Li4MnSn2Se7 (Cc)
functional: r²SCAN+rVV10
heat of formation: -0.95 eV per atom

Cl6LiMoTl (C2)
functional: r²SCAN+U+rVV10
heat of formation: -1.31 eV per atom

C15H18N2O3 (P-1)
functional: r²SCAN+rVV10
heat of formation: -0.15 eV per atom

L12 CuPt3 (Pm-3m)
functional: r2SCAN
heat of formation: -0.14 eV per atom

AgBr6Co2Tl (C2/c)
functional: r²SCAN+U+rVV10
heat of formation: -0.65 eV per atom

AsIrLa4S2 (P2/m)
functional: r²SCAN+rVV10
heat of formation: -1.83 eV per atom

Ta3WMo8 (Immm)
functional: r2SCAN
heat of formation: -0.14 eV per atom

Ir3SiY3 (C2/m)
functional: r2SCAN
heat of formation: -0.95 eV per atom

Cu2Ge2Li3 (R-3m)
functional: r2SCAN
heat of formation: -0.28 eV per atom

BKS4U (P21/m)
functional: r2SCAN
heat of formation: -1.36 eV per atom

Al12RhY4 (Im-3m)
functional: r2SCAN
heat of formation: -0.58 eV per atom

Hf3Cu8 (Pnma)
functional: r2SCAN
heat of formation: -0.17 eV per atom

InCmSe2 (R-3m)
functional: r²SCAN+rVV10
heat of formation: -1.39 eV per atom

Cl5P4S5Ta (P-1)
functional: r²SCAN+rVV10
heat of formation: -0.78 eV per atom

Be2Mn3Si4 (C2/c)
functional: r2SCAN
heat of formation: -0.23 eV per atom

NiO6PaZn2 (C2/c)
functional: r²SCAN+U
heat of formation: -2.22 eV per atom

GaF2 (C2/c)
functional: r2SCAN
heat of formation: -2.48 eV per atom

CeZr2GeO8 (I-42m)
functional: r2SCAN
heat of formation: -3.23 eV per atom

Au2Pd3Zn2 (C2/m)
functional: r2SCAN
heat of formation: -0.34 eV per atom

LiPbBrCl2 (Cmcm)
functional: r²SCAN+rVV10
heat of formation: -1.56 eV per atom

BaNi(SeO3)2 (C2/c)
functional: r²SCAN+U
heat of formation: -1.57 eV per atom

Ag3Br2Cl6Pt (C2/m)
functional: r²SCAN+rVV10
heat of formation: -0.59 eV per atom

Mg5PtY (Cmcm)
functional: r2SCAN
heat of formation: -0.44 eV per atom

As3Bi4Se (Pm)
functional: r²SCAN+rVV10
heat of formation: -0.07 eV per atom

AlCu2GaS4 (I-4)
functional: r2SCAN
heat of formation: -0.84 eV per atom

B12H12Mn (C2/m)
functional: r²SCAN+rVV10
heat of formation: -0.20 eV per atom

Ba2MoN4Zn (Pmmn)
functional: r2SCAN
heat of formation: -0.82 eV per atom

F6K2W (P42/mnm)
functional: r²SCAN+U
heat of formation: -2.94 eV per atom

B2ErIr3 (P6/mmm)
functional: r2SCAN
heat of formation: -0.77 eV per atom

Ni14PSi (P4/mmm)
functional: r2SCAN
heat of formation: -0.14 eV per atom

Co2Ni8Pd (C2/m)
functional: r2SCAN
heat of formation: 0.01 eV per atom

MnV5 (Cmmm)
functional: r2SCAN
heat of formation: -0.06 eV per atom